First-principles data

CaHOF(100) surface [No. 31], 8.8 Å thick layer
functional: DFT-HSE06
extent of the slab's atomic coordinates along the surface normal: 7.316 Å
min. internuclear distance: 0.965 Å

Rb₂CdSbH(010) surface [No. 11], 4.7 Å thick layer
functional: DFT-r2SCAN
extent of the slab's atomic coordinates along the surface normal: 4.141 Å
min. internuclear distance: 1.743 Å

LuCoH3 [Cmcm], (100) surface, 7.1 Å film
functional: DFT-r2SCAN
extent of the slab's atomic coordinates along the surface normal: 5.771 Å
min. internuclear distance: 1.548 Å

CeCoGeH [P4/nmm], (101) surface, 10.4 Å film
functional: DFT-r2SCAN
extent of the slab's atomic coordinates along the surface normal: 9.855 Å
min. internuclear distance: 2.266 Å

Cs₃CoH₆(110) surface [No. 225], 9.3 Å thick layer
functional: DFT-HSE06
extent of the slab's atomic coordinates along the surface normal: 8.328 Å
min. internuclear distance: 1.546 Å

Bi₂Te₂Se(010) surface [No. 11], 8.7 Å thick layer
functional: DFT-HSE06
remark: doubtful: the cells may differ in a second way, such as a distortion that only some of them made, so their differences needn't come from the stated change
extent of the slab's atomic coordinates along the surface normal: 8.800 Å

pyrite palladium dinitride(110) surface, 3.4 Å thick layer
functional: DFT-PBEsol
remark: doubtful: a label or description may not fit the structure that was computed
extent of the slab's atomic coordinates along the surface normal: 3.842 Å

Sr2PtH6 [Cmce], (110) surface, 5.1 Å film
functional: DFT-HSE06
extent of the slab's atomic coordinates along the surface normal: 4.471 Å
min. internuclear distance: 1.648 Å

YbPb₃(111) surface [No. 221], 5.6 Å thick layer
functional: DFT-r2SCAN
extent of the slab's atomic coordinates along the surface normal: 2.829 Å

Na₂PdH₄(100) surface [No. 139], 13.1 Å thick layer
functional: DFT-HSE06
extent of the slab's atomic coordinates along the surface normal: 12.69 Å
min. internuclear distance: 1.627 Å

β-HCoO₂(101̄0) surface, 6.6 Å thick layer
functional: DFT-r2SCAN
extent of the slab's atomic coordinates along the surface normal: 6.086 Å
min. internuclear distance: 0.973 Å

rock-salt NaCl [Fm-3m], (001) surface, 8.4 Å film
functional: DFT-r2SCAN
extent of the slab's atomic coordinates along the surface normal: 5.660 Å